Relaxed structures from a DFT study of Si on C's site near the interface of SiO2 on the polar faces of 4H-SiC (model 3)

They can include metastable forms and reference structures, such as a clean host or a free molecule. Learned potentials proposed many of the starting structures, and made any amorphous part.

A periodic cell (C90H8O62Si120, charge -1, net moment 1 μB), relaxed in r2SCAN:
280
Lattice="11.0972 0 0 -0.4268 11.089 0 -0.2774 0.1456 26.3739" pbc="T T T"
C 8.052 0.857 0.52
C 3.31 7.492 0.542
C 0.053 0.107 0.631
C 4.11 4.488 0.62
C 5.451 9.669 0.563
C 5.017 1.535 0.711
C 10.139 3.035 0.721
C 7.123 3.767 0.668
C 1.153 5.224 0.747
C 0.391 8.111 0.697
Si 10.15 9.401 0.681
C 1.973 2.196 0.784
C 9.285 5.976 0.813
C 6.314 6.71 0.776
C 2.399 10.417 0.805
C 8.421 8.914 0.991
Si 7.175 10.205 1.031
Si 9.789 1.272 1.223
Si 6.733 2.028 1.288
Si 3.712 2.755 1.276
Si 0.734 3.508 1.347
Si 8.846 4.244 1.323
Si 5.839 4.986 1.309
Si 2.864 5.748 1.253
Si 5.026 7.956 1.272
Si 2.032 8.656 1.341
Si 4.168 10.894 1.262
Si -0.109 6.461 1.377
Si 8.011 7.19 1.42
Si 1.59 0.522 1.595
C 9.776 1.305 3.171
C 6.707 2.077 3.192
C 3.714 2.761 3.193
C 0.756 3.511 3.238
C 8.859 4.193 3.222
C 5.845 4.985 3.204
C 2.868 5.717 3.173
C 4.967 7.895 3.187
C 2.071 8.649 3.238
Si 7.189 10.15 3.193
C 4.09 10.899 3.192
C -0.099 6.448 3.259
C 8.032 7.091 3.295
C 10.255 9.369 3.272
C 1.582 0.535 3.393
Si 8.447 2.474 3.836
Si 5.423 3.28 3.825
Si 2.45 4.005 3.833
Si 4.548 6.196 3.826
Si 6.131 0.441 3.918
Si 3.288 1.043 3.88
Si 0.321 1.812 3.893
Si 10.562 4.731 3.864
Si 7.586 5.404 3.867
Si 1.605 6.941 3.861
Si 9.737 7.713 3.874
Si 6.673 8.187 3.929
Si 3.746 9.159 3.859
Si 0.773 9.843 3.907
Si 9.151 10.665 3.912
C 8.433 2.488 5.749
C 5.435 3.251 5.734
C 2.455 3.997 5.745
C 4.577 6.205 5.738
C 6.264 0.313 5.802
C 3.313 1.038 5.777
C 0.318 1.783 5.788
C 10.565 4.728 5.767
C 7.572 5.439 5.767
C 1.607 6.944 5.768
C 9.713 7.678 5.794
C 6.709 8.376 5.808
C 3.745 9.164 5.769
C 0.778 9.89 5.819
C 8.907 10.648 5.814
Si 1.601 0.538 6.406
Si 9.719 1.276 6.408
Si 6.716 2.026 6.38
Si 3.732 2.765 6.373
Si 0.752 3.505 6.392
Si 8.862 4.219 6.374
Si 5.857 4.973 6.366
Si 2.878 5.715 6.383
Si -0.103 6.457 6.395
Si 8.015 7.168 6.399
Si 5.001 7.917 6.402
Si 2.041 8.663 6.414
Si 10.161 9.398 6.424
Si 7.161 10.14 6.351
Si 4.148 10.888 6.409
C 1.595 0.545 8.312
C 9.714 1.277 8.288
C 6.716 2.017 8.263
C 3.726 2.763 8.264
C 0.755 3.504 8.291
C 8.869 4.234 8.263
C 5.854 4.976 8.259
C 2.876 5.715 8.283
C -0.093 6.462 8.298
C 8.012 7.184 8.285
C 4.997 7.92 8.291
C 2.03 8.662 8.316
C 10.147 9.404 8.326
C 7.152 10.131 8.262
C 4.146 10.881 8.291
Si 8.004 0.772 8.875
Si 4.995 1.528 8.886
Si 2.032 2.272 8.93
Si 10.143 2.995 8.899
Si 7.152 3.748 8.859
Si 4.144 4.48 8.902
Si 1.175 5.228 8.928
Si 9.298 5.966 8.903
Si 6.301 6.702 8.89
Si 3.296 7.428 8.943
Si 8.44 8.905 8.929
Si 5.439 9.648 8.894
Si 2.443 10.39 8.932
Si 10.556 11.134 8.945
Si 0.325 8.182 8.962
C 7.154 3.75 10.726
C 7.993 0.761 10.753
C 4.983 1.528 10.774
C 2.034 2.28 10.846
C 10.14 2.986 10.782
C 4.136 4.482 10.801
C 1.167 5.233 10.835
C 9.311 5.973 10.794
C 6.307 6.706 10.772
C 5.432 9.642 10.785
C 2.438 10.397 10.829
C 3.287 7.425 10.857
C 0.326 8.199 10.89
C 8.445 8.897 10.852
C 10.545 11.145 10.863
Si 6.712 2.014 11.299
Si 8.872 4.239 11.338
Si 5.864 4.978 11.329
Si 9.657 1.285 11.444
Si 0.73 3.509 11.434
Si 5.012 7.912 11.408
Si 7.144 10.129 11.4
Si 4.155 10.882 11.398
Si 1.593 0.552 11.456
Si 3.749 2.773 11.481
Si 2.861 5.695 11.494
Si -0.095 6.47 11.487
Si 8.014 7.152 11.455
Si 2.036 8.689 11.512
Si 10.137 9.429 11.533
C 6.704 1.993 13.112
C 5.844 4.983 13.147
C 8.895 4.251 13.163
C 1.591 0.588 13.343
C 0.698 3.517 13.318
C 5.015 7.88 13.286
C 7.126 10.106 13.276
C 4.169 10.877 13.28
C 9.601 1.297 13.374
C -0.074 6.485 13.412
C 8.015 7.108 13.389
C 3.78 2.78 13.465
C 2.854 5.675 13.459
C 2.066 8.72 13.451
C 10.138 9.459 13.506
Si 6.3 0.324 13.769
Si 3.347 1.023 13.926
Si 0.226 1.795 13.865
Si 8.271 2.649 13.883
Si 5.634 3.295 13.91
Si 10.503 4.758 13.916
Si 7.523 5.262 13.907
Si 4.621 6.138 13.882
Si 6.727 8.351 13.864
Si 9.702 7.681 14.042
Si 3.839 9.159 13.979
Si 8.759 10.663 14.018
Si 2.379 3.914 14.062
Si 1.639 6.995 14.058
Si 0.792 9.992 14.087
C 7.148 3.722 15.133
O 6.377 0.518 15.386
O 0.075 1.875 15.48
O 4.841 5.939 15.496
H 9.688 7.649 15.526
O 6.687 8.259 15.492
O 3.409 0.854 15.551
O 10.207 4.83 15.553
O 4.203 9.141 15.616
O 2.043 3.641 15.7
O 1.769 7.198 15.697
O 1 10.246 15.736
O 8.419 10.698 15.654
H 7.152 3.713 16.218
Si 7.053 11.108 16.45
Si 1.005 2.653 16.544
Si 5.526 8.747 16.513
Si 2.389 0.175 16.603
Si 10.515 4.89 17.138
Si 4.699 6.044 17.091
Si 1.864 6.766 17.253
O 6.273 9.953 17.302
O 7.78 1.261 17.413
O 1.693 1.448 17.356
O 0.008 3.438 17.548
O 0.586 5.888 17.536
O 3.166 5.865 17.516
O 5.191 7.533 17.525
O 5.506 4.861 17.814
O 2.734 10.55 17.812
O 9.332 5.493 18.072
O 1.844 7.875 18.43
Si 7.525 1.662 18.933
O 7.019 3.191 19.066
Si 5.718 4.136 19.243
O 10.513 7.709 19.397
Si 2.576 10.573 19.423
Si 9.638 6.329 19.461
O 6.44 0.691 19.663
O 8.952 1.502 19.671
O 4.448 3.234 19.685
Si 0.915 8.262 19.718
O 1.148 9.875 19.82
O 3.815 9.652 19.919
O 8.181 6.744 19.988
O 3.066 0.978 20.057
O 5.99 5.283 20.344
O 10.439 5.312 20.443
O 5.903 7.953 20.403
Si 3.829 2.21 20.793
Si 6.773 6.639 20.754
Si 4.78 8.95 21.003
O 1.359 7.678 21.174
Si 6.254 0.611 21.29
Si 9.055 1.665 21.27
O 9.381 3.189 21.595
O 5.019 1.57 21.693
O 2.864 3.037 21.782
Si 10.289 4.486 21.824
O 5.551 10.173 21.758
O 10.199 0.736 21.884
O 7.617 1.221 21.909
O 3.858 8.043 21.954
O 2.714 5.673 22.062
O 7.071 6.543 22.338
Si 2.482 7.265 22.27
O 0.616 4.126 22.478
Si 2.222 4.244 22.643
O 9.451 5.364 22.858
O 8.958 9.648 22.986
Si 9.62 11.1 23.319
Si 8.15 6.078 23.44
O 2.115 7.607 23.842
O 0.415 0.222 23.977
O 2.64 4.202 24.217
O 8.78 7.321 24.209
O 8.992 0.736 24.311
Si 8.482 8.877 24.351
O 7.369 2.61 24.538
O 4.236 8.945 24.517
O 6.284 0.202 24.605
O 7.442 5.193 24.562
O 5.183 3.905 24.656
O 4.141 6.308 24.735
O 6.887 8.992 24.678
Si 7.605 1.103 25.043
Si 3.301 7.687 25.01
Si 3.888 4.745 25.126
Si 5.5 9.762 25.111
Si 6.711 3.914 25.195
O 9.547 9.479 25.37
Si 0.886 0.512 25.489
O 1.461 2.057 25.709
O 1.765 10.595 25.738
H 4.726 1.672 25.987
H 9.905 3.227 25.997
H 0.806 5.364 26.023
H 0.294 8.058 26.005
H 9.02 6.164 26.096
H 6.124 6.862 26.058

A periodic cell (C90H8O62Si120), relaxed in r2SCAN:
280
Lattice="11.0972 0 0 -0.4268 11.089 0 -0.2774 0.1456 26.3739" pbc="T T T"
C 8.016 0.933 0.496
C 3.264 7.523 0.539
C 5.365 9.713 0.537
C 7.101 3.818 0.645
C 4.086 4.522 0.615
C 0.017 0.138 0.684
C 4.989 1.569 0.688
C 10.11 3.09 0.711
C 1.12 5.263 0.742
C 1.946 2.224 0.774
C 9.235 6.076 0.833
C 6.285 6.754 0.783
C 0.32 8.175 0.771
C 2.356 10.443 0.815
Si 7.045 10.325 0.86
Si 10.068 9.464 1.01
Si 9.773 1.323 1.221
Si 2.837 5.773 1.25
Si 4.111 10.932 1.242
Si 6.702 2.09 1.258
Si 3.688 2.787 1.259
Si 0.714 3.541 1.336
Si 8.818 4.306 1.313
Si 5.816 5.018 1.303
Si 4.981 7.978 1.263
Si -0.135 6.498 1.388
Si 1.995 8.682 1.357
C 8.214 9.126 1.374
Si 7.94 7.254 1.501
Si 1.572 0.566 1.609
Si 7.376 9.957 3.049
C 9.787 1.316 3.165
C 6.731 2.05 3.155
C 3.72 2.761 3.177
C 0.76 3.519 3.228
C 8.862 4.199 3.211
C 5.85 4.971 3.199
C 2.866 5.719 3.168
C 4.968 7.888 3.182
C 2.082 8.648 3.244
C 10.291 9.385 3.237
C 4.127 10.885 3.163
C -0.098 6.453 3.267
C 8.027 7.071 3.344
C 1.61 0.541 3.401
Si 6.214 0.371 3.779
Si 8.465 2.481 3.823
Si 5.43 3.26 3.815
Si 2.457 4.004 3.829
Si 4.548 6.181 3.826
Si 3.322 1.046 3.876
Si 0.342 1.823 3.894
Si 10.567 4.733 3.866
Si 7.589 5.382 3.885
Si 1.611 6.94 3.869
Si 9.75 7.708 3.894
Si 3.755 9.148 3.856
Si 0.809 9.85 3.919
Si 9.201 10.694 3.936
Si 6.65 8.141 3.977
C 6.327 0.262 5.687
C 8.458 2.481 5.73
C 5.455 3.229 5.716
C 2.472 3.986 5.736
C 4.592 6.191 5.733
C 3.345 1.025 5.764
C 0.339 1.778 5.782
C 10.579 4.722 5.763
C 7.586 5.422 5.773
C 1.622 6.935 5.767
C 9.731 7.68 5.796
C 6.719 8.361 5.821
C 3.761 9.148 5.756
C 0.795 9.882 5.815
C 8.933 10.638 5.806
Si 6.746 1.997 6.336
Si 7.191 10.117 6.345
Si 1.628 0.532 6.403
Si 9.742 1.273 6.407
Si 3.752 2.753 6.368
Si 0.769 3.501 6.393
Si 8.88 4.208 6.377
Si 5.872 4.953 6.367
Si 2.892 5.703 6.385
Si -0.085 6.449 6.4
Si 8.032 7.151 6.405
Si 5.008 7.9 6.412
Si 2.058 8.651 6.415
Si 10.186 9.391 6.436
Si 4.188 10.868 6.369
C 6.735 1.991 8.224
C 7.174 10.118 8.246
C 1.619 0.535 8.3
C 9.735 1.265 8.278
C 3.746 2.751 8.252
C 0.774 3.494 8.284
C 8.887 4.219 8.257
C 5.869 4.96 8.25
C 2.893 5.703 8.278
C -0.076 6.452 8.294
C 8.03 7.17 8.281
C 5.013 7.905 8.288
C 2.05 8.651 8.308
C 10.167 9.395 8.324
C 4.182 10.87 8.255
Si 7.168 3.727 8.844
Si 8.024 0.758 8.865
Si 5.017 1.514 8.87
Si 2.053 2.262 8.925
Si 10.162 2.983 8.897
Si 4.161 4.466 8.9
Si 1.192 5.218 8.928
Si 9.316 5.952 8.904
Si 6.319 6.686 8.888
Si 3.313 7.415 8.944
Si 8.46 8.892 8.928
Si 5.461 9.635 8.886
Si 2.471 10.381 8.917
Si -0.519 11.125 8.944
Si 0.345 8.172 8.964
C 8.012 0.748 10.74
C 7.17 3.732 10.709
C 5.004 1.515 10.756
C 2.054 2.269 10.835
C 10.159 2.974 10.773
C 4.153 4.469 10.793
C 1.185 5.222 10.828
C 9.328 5.96 10.788
C 6.325 6.692 10.764
C 8.463 8.885 10.844
C 5.453 9.63 10.773
C 2.462 10.387 10.813
C 3.305 7.412 10.85
C 0.345 8.189 10.883
C -0.532 11.134 10.854
Si 6.73 2 11.291
Si 8.888 4.225 11.329
Si 5.882 4.963 11.323
Si 1.614 0.541 11.449
Si 9.675 1.272 11.439
Si 0.749 3.497 11.428
Si 5.031 7.899 11.404
Si 7.163 10.118 11.396
Si 4.177 10.871 11.391
Si 3.769 2.759 11.475
Si 2.88 5.682 11.492
Si -0.077 6.458 11.483
Si 8.032 7.139 11.453
Si 2.057 8.68 11.505
Si 10.156 9.419 11.53
C 6.722 1.982 13.102
C 5.862 4.971 13.139
C 8.911 4.238 13.152
C 1.61 0.576 13.332
C 0.716 3.505 13.307
C 5.034 7.868 13.279
C 7.144 10.095 13.27
C 4.189 10.867 13.271
C 9.618 1.286 13.364
C -0.057 6.473 13.402
C 8.033 7.096 13.383
C 2.084 8.71 13.44
C 3.798 2.768 13.455
C 2.872 5.664 13.451
C 10.156 9.448 13.498
Si 6.319 0.314 13.765
Si 3.365 1.012 13.92
Si 0.244 1.783 13.856
Si 8.288 2.637 13.875
Si 5.652 3.283 13.903
Si 10.52 4.746 13.906
Si 7.541 5.249 13.901
Si 4.639 6.125 13.88
Si 6.744 8.34 13.86
Si 1.656 6.985 14.049
Si 9.72 7.67 14.036
Si 3.857 9.149 13.972
Si 8.777 10.653 14.015
Si 2.396 3.903 14.055
Si 0.81 9.981 14.08
C 7.165 3.709 15.125
O 6.401 0.519 15.381
O 3.426 0.84 15.543
O 0.092 1.865 15.47
O 10.218 4.816 15.538
O 4.858 5.924 15.493
H 9.708 7.636 15.52
O 6.703 8.249 15.487
O 4.22 9.136 15.606
O 8.437 10.693 15.649
O 2.059 3.631 15.69
O 1.778 7.193 15.685
O 1.016 10.237 15.726
H 7.169 3.701 16.21
Si 7.072 11.103 16.45
Si 1.018 2.645 16.535
Si 5.542 8.741 16.506
Si 2.403 0.167 16.596
Si 10.521 4.878 17.125
Si 4.705 6.04 17.089
Si 1.866 6.761 17.242
O 1.708 1.441 17.346
O 6.288 9.947 17.295
O 7.802 1.248 17.425
O 0.019 3.429 17.537
O 0.587 5.883 17.521
O 3.17 5.864 17.505
O 5.198 7.53 17.518
O 5.506 4.865 17.831
O 2.739 10.544 17.812
O 9.33 5.476 18.05
O 1.839 7.872 18.417
Si 7.526 1.66 18.939
O 7.003 3.182 19.07
Si 5.71 4.134 19.257
Si 9.62 6.313 19.44
O 10.505 7.687 19.386
Si 2.56 10.571 19.421
O 6.45 0.675 19.669
O 8.946 1.53 19.699
O 4.436 3.236 19.699
Si 0.903 8.254 19.699
O 1.132 9.868 19.808
O 3.798 9.656 19.931
O 8.161 6.743 19.951
O 3.045 0.977 20.058
O 5.993 5.27 20.371
O 10.394 5.28 20.432
O 5.877 7.942 20.397
Si 6.768 6.643 20.743
Si 3.815 2.203 20.796
Si 4.762 8.942 21.004
O 1.345 7.666 21.155
Si 6.24 0.595 21.29
Si 9.032 1.667 21.297
O 5.003 1.551 21.691
O 9.357 3.18 21.68
O 2.861 3.028 21.803
Si 10.271 4.488 21.833
O 5.542 10.157 21.768
O 10.161 0.703 21.902
O 7.598 1.203 21.933
O 3.84 8.042 21.966
O 2.708 5.67 22.064
O 7.1 6.592 22.327
Si 2.461 7.261 22.256
O 0.605 4.126 22.47
Si 2.208 4.243 22.641
O 9.473 5.41 22.866
O 8.933 9.645 23.152
Si 9.581 11.11 23.349
Si 8.164 6.117 23.436
O 2.065 7.604 23.828
O 0.367 0.156 24.027
O 2.607 4.221 24.227
O 8.991 0.798 24.342
O 8.768 7.335 24.27
O 7.313 2.645 24.504
O 7.435 5.221 24.541
Si 8.424 8.872 24.496
O 4.148 8.988 24.502
O 6.277 0.206 24.583
O 5.153 3.952 24.643
O 4.108 6.347 24.743
O 6.803 8.952 24.743
Si 7.574 1.152 25.003
Si 3.237 7.708 24.996
Si 3.855 4.78 25.117
Si 5.428 9.774 25.069
Si 6.682 3.962 25.167
Si 0.837 0.486 25.524
O 1.419 2.035 25.715
O 9.28 9.442 25.692
O 1.722 10.58 25.755
H 4.692 1.708 25.963
H 9.886 3.266 25.986
H 0.777 5.404 26.017
H 8.965 6.274 26.116
H 6.134 6.897 26.069
H 0.142 8.196 26.059

A periodic cell (C90H8O62Si120, charge +1, net moment 1 μB), relaxed in r2SCAN:
280
Lattice="11.0972 0 0 -0.4268 11.089 0 -0.2774 0.1456 26.3739" pbc="T T T"
C 8.027 0.937 0.485
C 3.26 7.529 0.539
C 5.396 9.707 0.534
C 0.018 0.137 0.643
C 7.105 3.821 0.647
C 4.089 4.529 0.612
C 4.996 1.573 0.682
C 10.115 3.093 0.712
C 1.119 5.279 0.746
Si 10.039 9.484 0.657
C 1.944 2.228 0.766
C 9.24 6.078 0.823
C 6.3 6.767 0.786
C 0.299 8.2 0.76
C 2.369 10.449 0.796
Si 7.071 10.33 0.859
Si 9.773 1.328 1.216
Si 4.129 10.934 1.234
Si 6.707 2.095 1.254
Si 3.693 2.792 1.255
Si 0.716 3.55 1.337
Si 8.819 4.306 1.313
Si 5.821 5.023 1.304
Si 2.84 5.778 1.252
Si 4.985 7.979 1.262
Si 1.996 8.694 1.346
Si -0.142 6.507 1.392
C 8.306 9.142 1.372
Si 7.962 7.259 1.502
Si 1.578 0.558 1.588
Si 7.419 9.938 3.032
C 9.797 1.315 3.167
C 6.74 2.048 3.151
C 3.724 2.762 3.172
C 0.765 3.518 3.227
C 8.866 4.201 3.21
C 5.85 4.97 3.198
C 2.866 5.723 3.17
C 4.971 7.887 3.182
C 2.081 8.652 3.234
C 4.143 10.881 3.155
C -0.101 6.454 3.269
C 8.025 7.065 3.346
C 1.615 0.539 3.384
C 10.27 9.367 3.535
Si 6.224 0.376 3.777
Si 8.469 2.488 3.829
Si 5.432 3.258 3.817
Si 2.461 4.005 3.834
Si 4.549 6.179 3.832
Si 3.333 1.049 3.873
Si 0.351 1.826 3.9
Si 10.571 4.726 3.872
Si 7.583 5.374 3.892
Si 1.612 6.939 3.877
Si 3.763 9.145 3.857
Si 0.864 9.868 3.947
Si 9.726 7.642 3.955
Si 6.65 8.141 3.982
Si 9.16 10.743 4.011
C 6.331 0.257 5.68
C 8.46 2.483 5.732
C 5.457 3.226 5.715
C 2.474 3.985 5.737
C 4.593 6.189 5.735
C 3.345 1.024 5.759
C 0.34 1.775 5.785
C 10.581 4.72 5.767
C 7.584 5.42 5.777
C 1.62 6.935 5.771
C 9.725 7.664 5.836
C 6.72 8.363 5.824
C 3.759 9.145 5.753
C 0.797 9.884 5.835
C 8.921 10.648 5.854
Si 6.748 1.997 6.342
Si 1.631 0.539 6.419
Si 9.743 1.287 6.434
Si 3.753 2.752 6.374
Si 0.772 3.5 6.403
Si 8.88 4.209 6.388
Si 5.87 4.95 6.375
Si 2.893 5.7 6.394
Si -0.08 6.437 6.425
Si 8.02 7.143 6.429
Si 5.007 7.898 6.42
Si 2.063 8.644 6.43
Si 7.181 10.116 6.371
Si 4.187 10.865 6.372
Si 10.182 9.387 6.459
C 6.735 1.987 8.225
C 1.618 0.534 8.307
C 9.735 1.268 8.293
C 3.745 2.748 8.254
C 0.774 3.491 8.29
C 8.887 4.218 8.262
C 5.868 4.956 8.254
C 2.892 5.7 8.281
C -0.075 6.447 8.307
C 8.025 7.167 8.294
C 5.011 7.902 8.291
C 2.049 8.649 8.314
C 10.166 9.393 8.336
C 7.169 10.115 8.259
C 4.181 10.868 8.255
Si 8.022 0.757 8.879
Si 5.016 1.512 8.877
Si 2.053 2.261 8.937
Si 10.163 2.985 8.912
Si 7.167 3.725 8.852
Si 4.16 4.463 8.909
Si 1.194 5.213 8.942
Si 9.314 5.949 8.919
Si 6.314 6.682 8.901
Si 8.457 8.889 8.944
Si 5.456 9.632 8.898
Si 2.47 10.379 8.927
Si 3.312 7.411 8.954
Si 0.344 8.169 8.979
Si -0.519 11.124 8.959
C 8.01 0.746 10.747
C 7.168 3.729 10.713
C 5.002 1.511 10.759
C 2.052 2.267 10.842
C 10.158 2.972 10.783
C 4.151 4.466 10.797
C 1.184 5.218 10.836
C 9.326 5.957 10.796
C 6.322 6.689 10.771
C 5.449 9.627 10.778
C 2.46 10.384 10.817
C 3.302 7.409 10.855
C 0.344 8.185 10.892
C 8.462 8.882 10.852
C -0.533 11.132 10.862
Si 6.728 1.997 11.301
Si 8.886 4.222 11.342
Si 5.879 4.959 11.331
Si 0.748 3.494 11.441
Si 5.028 7.897 11.413
Si 7.16 10.114 11.405
Si 4.174 10.868 11.4
Si 1.613 0.538 11.46
Si 9.674 1.271 11.451
Si 3.768 2.756 11.485
Si 2.878 5.679 11.502
Si -0.079 6.455 11.496
Si 8.029 7.135 11.465
Si 2.055 8.677 11.516
Si 10.154 9.416 11.543
C 6.719 1.977 13.109
C 5.859 4.967 13.145
C 8.909 4.235 13.161
C 1.608 0.573 13.339
C 0.714 3.502 13.316
C 5.031 7.865 13.283
C 7.142 10.091 13.273
C 4.185 10.862 13.275
C 9.616 1.282 13.373
C -0.059 6.47 13.411
C 8.03 7.092 13.389
C 2.082 8.707 13.445
C 3.796 2.764 13.459
C 2.869 5.66 13.454
C 10.155 9.444 13.504
Si 6.315 0.308 13.768
Si 3.363 1.008 13.928
Si 0.242 1.781 13.868
Si 8.285 2.633 13.885
Si 5.65 3.279 13.911
Si 10.517 4.742 13.918
Si 7.537 5.245 13.91
Si 4.635 6.123 13.882
Si 6.741 8.336 13.867
Si 9.718 7.666 14.046
Si 3.854 9.144 13.981
Si 8.774 10.647 14.021
Si 2.395 3.899 14.063
Si 1.654 6.981 14.057
Si 0.809 9.978 14.09
C 7.161 3.705 15.132
O 6.39 0.5 15.382
O 3.427 0.838 15.549
O 0.091 1.865 15.48
O 10.214 4.812 15.548
O 4.848 5.924 15.492
H 9.703 7.635 15.528
O 6.7 8.243 15.492
O 4.217 9.125 15.613
O 2.06 3.629 15.696
O 1.779 7.19 15.69
O 1.018 10.234 15.733
O 8.432 10.681 15.651
H 7.164 3.696 16.217
Si 7.065 11.088 16.448
Si 1.021 2.644 16.545
Si 5.539 8.729 16.515
Si 2.405 0.165 16.604
Si 10.522 4.877 17.135
Si 4.698 6.029 17.088
Si 1.865 6.761 17.249
O 6.286 9.936 17.302
O 7.787 1.248 17.404
O 1.71 1.439 17.354
O 0.026 3.431 17.548
O 0.58 5.891 17.527
O 3.166 5.86 17.514
O 5.201 7.514 17.525
O 5.499 4.837 17.802
O 2.745 10.544 17.819
O 9.331 5.469 18.066
O 1.84 7.875 18.422
Si 7.518 1.647 18.919
O 7 3.169 19.067
Si 5.702 4.117 19.232
Si 9.619 6.332 19.439
O 10.496 7.71 19.377
Si 2.56 10.573 19.425
O 6.45 0.661 19.659
O 8.947 1.506 19.664
O 4.43 3.223 19.685
Si 0.896 8.265 19.694
O 1.127 9.877 19.809
O 8.155 6.755 19.945
O 3.794 9.655 19.942
O 3.045 0.973 20.074
O 5.975 5.268 20.332
O 5.87 7.938 20.413
O 10.405 5.334 20.458
Si 6.755 6.627 20.718
Si 3.824 2.2 20.796
Si 4.756 8.943 21.012
O 1.333 7.681 21.158
Si 6.251 0.591 21.278
Si 9.036 1.685 21.253
O 9.335 3.209 21.601
O 5.023 1.556 21.687
O 2.884 3.03 21.814
Si 10.277 4.486 21.82
O 5.544 10.158 21.776
O 10.201 0.779 21.886
O 7.619 1.193 21.915
O 3.832 8.051 21.984
O 2.693 5.678 22.063
O 7.084 6.521 22.304
Si 2.448 7.268 22.251
O 0.607 4.097 22.455
Si 2.208 4.243 22.631
O 9.478 5.346 22.91
O 8.886 9.702 23.013
Si 9.58 11.143 23.298
Si 8.159 6.077 23.408
O 2.054 7.603 23.833
O 0.361 0.148 24.007
O 2.606 4.236 24.224
O 8.763 7.354 24.158
O 8.995 0.796 24.329
Si 8.365 8.876 24.308
O 7.329 2.665 24.501
O 4.123 9.015 24.513
O 6.278 0.223 24.586
O 5.159 3.961 24.644
O 7.437 5.253 24.576
O 4.119 6.362 24.748
O 6.778 8.956 24.67
Si 7.581 1.166 24.986
Si 3.231 7.714 24.987
Si 5.42 9.789 25.049
Si 3.857 4.792 25.107
Si 6.687 3.975 25.167
Si 0.866 0.516 25.48
O 9.274 9.455 25.48
O 1.425 2.061 25.699
O 1.734 10.597 25.735
H 4.7 1.715 25.957
H 9.889 3.268 25.988
H 0.776 5.419 26.021
H 8.965 6.274 26.106
H 6.148 6.907 26.072
H 0.172 8.164 26.056
